formula, symmetry, system, theory, mean distance to the closest neighbouring atom [Å], vertical distance between the film's topmost and bottommost nuclei [Å], smallest interatomic separation [Å]
monoclinic ordered Hf₀.₅Ti₀.₅O₂, "C2/m, no. 12", "(100) slab, 15.0 Å film", PBEsol, 1.962, 13.85, 1.913
β-Sn, I41/amd, "(001) surface, 8.9 Å film", PBE, 3.021, 6.316, 2.962
wurtzite aluminum antimonide, "P6₃mc, no. 186", "(101̄0) slab, 11.3 Å film", PBEsol, 2.641, 9.380, 2.586
Sr2TiSnO6, I4/m, "(100) surface, 5.6 Å film", PBEsol, 2.003, 4.759, 1.750